First-principles data

Task: estimate the r2SCAN+rVV10 result for Mo3VSe8 (molybdenum vanadium selenide) (No. 187).
Answer: density of electronic states g(E) within roughly 0.4 eV on either side of the Fermi level 0.116 states/eV per atom, spin polarization ratio near the Fermi energy -19.79 % and maximum atom-resolved spin moment 1.089 μ_B

Task: estimate the r2SCAN+rVV10 result for Ir substituting for Co in TiCoPdGa (F-43m) (1 in 8).
Answer: density of electronic states g(E) within roughly 0.4 eV on either side of the Fermi level 0.432 states/eV per atom, spin polarization ratio near the Fermi energy 8.36 %, total spin magnetic moment of the cell 13.07 μ_B and maximum atom-resolved spin moment 1.685 μ_B

Task: estimate the rVV10 result for a bismuth atom occupying an aluminum lattice site in purple plague (gold dialuminide) (1 in 32).
Answer: density of electronic states g(E) within roughly 0.4 eV on either side of the Fermi level 0.322 states/eV per atom

Q: What does r2SCAN+SOC give for an arsenic atom occupying an antimony lattice site in Y5Sb3 (yttrium antimonide) (No. 193) (1 in 12)?
A: The density of electronic states g(E) within roughly 0.4 eV on either side of the Fermi level is 0.714 states/eV per atom.

Task: estimate the BEEF-vdW result for CoMnCa2Ba2N4 (No. 8).
Answer: density of electronic states g(E) within roughly 0.4 eV on either side of the Fermi level 0.476 states/eV per atom, spin polarization ratio near the Fermi energy 2.42 % and maximum atom-resolved spin moment 1.542 μ_B

Q: What does TM give for Pd8Si2S (No. 12)?
A: The density of electronic states g(E) within roughly 0.4 eV on either side of the Fermi level is 0.421 states/eV per atom.

Q: What does DFT (PBEsol) give for a neutral titanium vacancy defect in Hf3TiC4 (hafnium titanium carbide) (No. 47) (32-atom cell)?
A: The density of electronic states g(E) within roughly 0.4 eV on either side of the Fermi level is 0.251 states/eV per atom.

Q: What does r2SCAN+rVV10+SOC give for a zirconium atom occupying a niobium lattice site in Nb-Mo compound Nb4Mo5 (No. 139) (1 in 12)?
A: The density of electronic states g(E) within roughly 0.4 eV on either side of the Fermi level is 0.613 states/eV per atom.

Q: What does MS0 give for L12 Ni3Cr?
A: The density of electronic states g(E) within roughly 0.4 eV on either side of the Fermi level is 0.979 states/eV per atom, the spin polarization ratio near the Fermi energy is 27.87 % and the maximum atom-resolved spin moment is 2.499 μ_B.

Task: estimate the r2SCAN+SOC result for the Sr-Ag-Ga compound SrAg3Ga2 (No. 191).
Answer: density of electronic states g(E) within roughly 0.4 eV on either side of the Fermi level 0.433 states/eV per atom

Task: estimate the OFR2 result for WHf2S6 (tungsten hafnium sulfide) (No. 162).
Answer: density of electronic states g(E) within roughly 0.4 eV on either side of the Fermi level 0.553 states/eV per atom

Task: estimate the BLYP result for Ba2Zn2GeSi (P-6m2).
Answer: density of electronic states g(E) within roughly 0.4 eV on either side of the Fermi level 0.327 states/eV per atom